Within r²SCAN, tetragonal Sr2IrPt3As4 (strontium iridium platinum arsenide) (No. 115) is found to have a modulus of the Ir atomic spin moment with SO coupling of 0.15 μ_B and a spin contribution to the total magnetic moment with SOC of 0.24 μB per formula unit.
Within r²SCAN, Ag2Sc2PuS6 (C2/m) is found to have a modulus of the Pu atomic spin moment with SO coupling of 3.80 μ_B.
Within r²SCAN+rVV10, monoclinic SnNbI6 (tin niobium iodide) (No. 12) is found to have a modulus of the Nb atomic spin moment with SO coupling of 0.84 μ_B.
Within r²SCAN, cubic Fe2WGa intermetallic (No. 225) is found to have a modulus of the Fe atomic spin moment with SO coupling of 2.04 μ_B.